Computed values

compound & space group & method & result \\
\hline
cubic HgRh₂S₄ & #227 & r²SCAN & m_e* (DOS) 1.1 m_0; 300 K effective density of conduction-band states N_C 3.1e+19 per cm³; spacing of the two lowest CBs 0.07 eV; effective hole mass 1.8 m_0; m_h* (DOS) 8.5 m_0; valence band effective density of states N_v at 300 K 6.2e+20 per cm³ \\
cubic Fr₂NaScI₆ & #225 & r2SCAN+rVV10 & m_e* (DOS) 7.5 m_0; 300 K effective density of conduction-band states N_C 5.2e+20 per cm³; spacing of the two lowest CBs 0.00 eV; effective hole mass 1.2 m_0; m_h* (DOS) 5.1 m_0; valence band effective density of states N_v at 300 K 2.9e+20 per cm³ \\
ZnGaAlTeSe3 & P1 & r2SCAN+rVV10 & m_e* (DOS) 0.28 m_0; 300 K effective density of conduction-band states N_C 3.8e+18 per cm³; spacing of the two lowest CBs 0.41 eV; effective hole mass 0.57 m_0; m_h* (DOS) 1.1 m_0; valence band effective density of states N_v at 300 K 3.1e+19 per cm³ \\
Cs2TlCa2Cl7 & I4/mmm & r2SCAN+rVV10 & m_e* (DOS) 1.0 m_0; 300 K effective density of conduction-band states N_C 2.5e+19 per cm³; spacing of the two lowest CBs 0.78 eV; effective hole mass 4.8 m_0; m_h* (DOS) 10 m_0; valence band effective density of states N_v at 300 K 8.2e+20 per cm³ \\
monoclinic Ge₂P₂S₆ & #14 & r²SCAN & m_e* (DOS) 1.7 m_0; 300 K effective density of conduction-band states N_C 5.6e+19 per cm³; spacing of the two lowest CBs 0.19 eV; effective hole mass 1.5 m_0; m_h* (DOS) 2.0 m_0; valence band effective density of states N_v at 300 K 7.3e+19 per cm³ \\
orthorhombic PbHo₂S₄ & #62 & r²SCAN & m_e* (DOS) 4.4 m_0; 300 K effective density of conduction-band states N_C 2.3e+20 per cm³; spacing of the two lowest CBs 0.00 eV; effective hole mass 1.9 m_0; m_h* (DOS) 3.1 m_0; valence band effective density of states N_v at 300 K 1.4e+20 per cm³ \\
cubic LiVOsSi & #216 & r²SCAN & m_e* (DOS) 1.1 m_0; 300 K effective density of conduction-band states N_C 2.9e+19 per cm³; spacing of the two lowest CBs 1.08 eV; effective hole mass 0.65 m_0; m_h* (DOS) 2.7 m_0; valence band effective density of states N_v at 300 K 1.1e+20 per cm³ \\
triclinic Eu(H₂SO₄)₂(HSO₄)₂ & #2 & r2SCAN+rVV10 & m_e* (DOS) 0.36 m_0; 300 K effective density of conduction-band states N_C 5.4e+18 per cm³; CB1–CB2 separation within the CBM spin channel 1.16 eV; energy of the opposite-spin conduction band minimum above the CBM 0.12 eV; m_h* (DOS) 23 m_0; valence band effective density of states N_v at 300 K 2.7e+21 per cm³ \\